Computed values

bare GaAs(001)c(4×4)α slab, reaction CCl4(g) → CCl3* + Cl* (dissociative adsorption; CCl3 goes to the As atom and Cl to the Ga atom) at the two atoms of one dimer (bare Ga and bare As), site: central dimer of a block, cell area: 1.28 nm² by rev-vdW-DF2//r2SCAN+rVV10 (remark: r2SCAN+rVV10 missed its lab check on barriers) => barrier height referenced to the adsorbed state 0.34 eV, ΔE‡ measured from the infinitely separated reactants -0.17 eV, reverse activation energy 1.47 eV, maximum uphill energy along the reaction pathway, from any state to any later one 0.34 eV
Cl on O's site in amorphous In-Ga-Zn oxide (In:Ga:Zn = 3:1:1), at an O site originally bonded to Zn at 2.00 Å, Zn at 2.06 Å, In at 2.12 Å, In at 2.21 Å by HSE06 (relaxed in HSE06) (remark: a learned potential made the glass; not checked against measurements; one site in one model) => Fermi level, counted upwards from the conduction band minimum, at which the ion takes two electrons and parts into a neutral O vacancy and a distant ion (charge +1) 0.75 eV
fluorinated m-HfO₂(-111) at a coverage of 18.3 F atoms nm⁻², Si atom (bonded to 4 F) of intact adsorbed SiF4, 0.76 nm⁻² coverage by r2SCAN+rVV10 (remark: the surface is metastable, as it has a lower form) => Si-F bond length (min) 1.55 Å, maximum bond distance r_max(Si–F) 1.59 Å, height relative to the topmost heavy atom of the surface before adsorption 1.6 Å
(Pb, F) co-doped rutile TiO₂ with 1 Pb replacing Ti and 2 F replacing O in 16 formula units, minimum-energy configuration among those examined, no residual stress, sp. gr. C2, rutile parent-cell axes (a ≤ b) by r2SCAN+rVV10 (remark: not checked against measurements; the rutile cell can't hold a distortion that may lower it; undoped rutile TiO2 comes out much too soft; includes local shifts around the defects) => mean Ti polar displacement along the a axis 0.004 Å, avg. Ti polar shift ∥ b 0.004 Å, polar displacement parallel to c averaged over titanium sites 0.000 Å
wurtzite aluminum nitride (P6₃mc), titanium substituting for aluminum (Ti(Al)), charge -1, spin 1, about C3v symmetry, nucleus: Al with 4 N at 1.84 to 1.92 Å, 3.22 Å from the atom with the most spin, mean of 3 alike by r2SCAN on HSE06 geometries => ²⁷Al C_Q -5.12 MHz, N↑ − N↓ in the atom's Voronoi cell 0.012 electrons
Fe monomer at an A step (square microfacet) on Pt(111) by transition-state theory on r2SCAN+rVV10 with PBEsol's prefactor (remark: this method missed its lab check on barriers; the slab's magnetism may be an artefact) => hop-over (roll-over) step-descent rate per path at 25 °C 320 s⁻¹, hop-over (roll-over) step-descent rate per path at 100 °C 32000 s⁻¹, hop-over (roll-over) step-descent rate per path at 250 °C 6.3e+06 s⁻¹, hop-over (roll-over) step-descent rate per path at 400 °C 1.2e+08 s⁻¹
GaN(10-10), bare before modification, with each of 1.0 N per nm² replaced by 3 Br, removal of one surface atom as GaBr3(g), simulation cell with a 0.99 nm² cross-section parallel to the surface by r2SCAN+rVV10 (remark: not checked against measurements; an upper bound) => energy cost of removal at the easiest site found, with any ligands abstracted from the surface 5.49 eV
Ag substituted at the Ti position in non-crystalline Ti₄₂Si₈N₅₀, averaged over sites by r2SCAN (remark: not checked against measurements; a learned potential made the glass; only 2 sites gave a value; sites were chosen for an easy hop of the host's atom) => solute–vacancy binding energy for an adjacent Ti vacancy (positive = attraction) -0.33 eV
gas-phase dissociative electron attachment e⁻ + Hf(iPr)Cl3 → Hf(iPr)Cl2 + Cl⁻ by CCSD(T)//ωB97X-D3(BJ) (remark: not checked against measurements) => thermochemical threshold at 0 K 1.95 eV
P on Si's site near the interface of SiO2 on the polar faces of 4H-SiC, 0.8 Å into the 4H-SiC from interface 1, the Si face, (0001), of 4H-SiC against SiO2 by HISS (remark: one site in one model; the same calculation in HSE06 missed its lab check) => Fermi level above the 4H-SiC VBM at which charge states +1 and -1 have equal formation energy 3.23 eV
Si dangling bond back-bonded to three Si atoms near the SiO₂/Si(001) interface (model 3), 0.8 Å into the Si from interface 2, total charge 0, reaction: Si• + HF → Si-F + H by HSE06 (remark: one path at one site in one model; not checked against measurements) => asymptotic reaction energy (separated reactants to separated products) 0.45 eV
single manganese adatom on copper (110) subjected to 3% in-plane biaxial compression by transition-state theory on PBEsol with r2SCAN+rVV10's prefactor (remark: not checked against measurements; only a scale, as the barrier is under 3 kT) => per-path rate constant for hopping in the lowest-barrier direction at 400 °C 1e+11 s⁻¹